## Ag_i in Si-rich a-SiN:H with 13 at.% H, charge -1, mean over cells' lowest sites
r²SCAN results
remark: this method missed its lab check; the glass is a bond-switching model
shortest interatomic distance from Ag: 2.13 Å

## Si (Fd-3m), silver replacing silicon at the Frank partial dislocation bordering an inserted extra plane, Burgers vector 1/3⟨111⟩, line along ⟨110⟩, fault plane (111), core structure: 5/7 ring, with every atom fourfold, one defect per 15.4 Å of line
r²SCAN results
nearest-neighbor distance of Ag in bulk, q = 0: 2.46 Å
Löwdin atomic charge on Ag in the bulk (q = 0): 0.69 e
Hirshfeld μ(Ag), bulk site, charge state 0: 0.48 Bohr magnetons
ΔV_rel (bulk, q = 0): 4.9 Å³